Simulation summary

| crystal | system | method | remark | isotropic ⁸⁷Sr hyperfine coupling a [MHz] | axial ⁸⁷Sr hyperfine coupling b (A∥ = a + 2b) [MHz] |
|---|---|---|---|---|---|
| antiferrodistortive STO | Hg-for-Ti substitution, charge -1, spin 1/2, about C1 symmetry, nucleus: Sr with 11 O at 2.54 to 2.91 Å, 3.41 Å from the atom with the most spin, mean of 2 alike | r²SCAN on HSE06 geometries | this charge is never the stable one; some of the distortion may be the host's own; the isotropic part lacks core polarization | 1.73 | 0.01 |
| ferroelectric orthorhombic hafnia | N-Sr pair (N_O–Sr_Hf), charge 0, spin 1/2, on the O site with 3 Hf at a mean 2.10 Å, about C1 symmetry, nucleus: Sr with 7 O at 2.34 to 2.92 Å and 1 N at 2.71 Å, part of the defect, 2.71 Å from the atom with the most spin | PBEsol on HSE06 geometries | the electron may be partly the host's own; the isotropic part lacks core polarization | -0.07 | -0.30 |